Calculated properties

amorphous InGaZnO4 cooled from the melt at 3 K/ps, O atom (bonded to 3 Ga at 1.83 to 1.99 Å), defect-free, melt-quenched sample 8 | r2SCAN with semicore states (remark: such values missed their lab check; a learned potential made the glass) | quadrupole coupling C_Q of ¹⁷O: 5.50 MHz
amorphous multicomponent oxide with In, Ga and Zn cations in a mole ratio of 4:1:1, O atom (bonded to 3 In and 1 Zn; 3.50 Å from the defect) at an O vacancy holding one H (charge +1; as H on metal; the missing O was bonded to 4 In; nearest metals In at 2.0 Å, In at 2.1 Å, In at 2.2 Å, In at 2.8 Å and In at 3.7 Å) | LAK on r2SCAN geometries (remark: such values missed their lab check; a learned potential made the glass) | quadrupole coupling C_Q of ¹⁷O: 1.32 MHz